DFT results

Task: estimate the r²SCAN result for orthorhombic Ta6Cu3Pd in No. 38.
Answer: mean distance from Cu to its 14 nearest neighbours 2.887 Å